Calculated properties

crystal & case & functional & remark & result \\
\hline
Si-terminated C49-TiSi$_{2}$(021) with one Ti atom 1.3 Å below the surface replaced by O & axes a < c < b, O relaxes off the site & r²SCAN+rVV10 on rescaled rev-vdW-DF2 geometries & the same calculation in rev-vdW-DF2 missed its lab check on pure metals; the real surface would probably be partly covered by its own adatoms & substitutional formation energy E$_{f}$ (μ_O from gaseous H$_{2}$O minus H$_{2}$, μ_Ti from bulk solid Ti) 1.97 eV; energy of the impurity at this site relative to the same kind of site 4.5 Å deep (negative means more stable here) -1.64 eV \\
Al$_{3}$Ta(110) slab with one Ge atom substituted at the Ta site 1.3 Å below its Al-terminated surface & germanium relaxes away from the ideal site & RPBE on rescaled rev-vdW-DF2 geometries & the same calculation in rev-vdW-DF2 missed its lab check on pure metals & substitution energy of Ge for Ta relative to bulk Ge and bulk Ta 1.85 eV; energy of the impurity at this site relative to the same kind of site 4.0 Å deep (negative means more stable here) -0.41 eV \\
one O atom filling a monovacancy 1.8 Å beneath the Cu(100) surface & oxygen relaxes away from the ideal site & BEEF-vdW on rescaled rev-vdW-DF2 geometries & the same calculation in rev-vdW-DF2 missed its lab check on pure metals; metastable, as the impurity lies over 1 eV lower away from the site & substitutional formation energy E$_{f}$ (μ_O from gaseous H$_{2}$O minus H$_{2}$, μ_Cu from bulk solid Cu) 2.51 eV; energy of the impurity at this site relative to the same kind of site 5.4 Å deep (negative means more stable here) -0.06 eV \\
Al in place of one Mo atom 2.4 Å below the Si-terminated Mo3Si(110) surface & - & rev-vdW-DF2 & this method missed its lab check on pure metals & substitution energy of Al for Mo relative to bulk Al and bulk Mo 0.67 eV; energy of the impurity at this site relative to the same kind of site 4.1 Å deep (negative means more stable here) -0.07 eV \\